Calculated properties

With RPBE, we obtain for a Σ5 (001) twist bicrystal of bcc Mo with O at the interface (segregant areal density 1.01 nm^-2) (remark: the same calculation in r2SCAN missed its lab check) a minimum segregation energy over all sites, relative to the most stable bulk Mo site (negative if bound) of -2.39 eV.

With r2SCAN ΔSCF, we obtain for a metal with a share of the trapped electrons at an O vacancy (charge 0) in amorphous multicomponent oxide with In, Ga and Zn cations in a mole ratio of 4:2:3 (remark: not checked against measurements; a learned potential made the glass; some sites may ionize in a larger cell) a mean Ga 2p core-level binding-energy shift over 9 Ga sites (relative to the Ga mean in the defect-free film) of -0.30 eV, a Ga 2p BE shift vs. the defect-free film's Ga mean (lowest of 9 Ga sites) of -0.57 eV, a highest Ga 2p core-level shift among 9 Ga sites, relative to the mean Ga 2p binding energy of the defect-free film of -0.05 eV and a 1σ width of the Ga 2p core-level shift (CLS) distribution for the 9 sites where that species is Ga of 0.20 eV.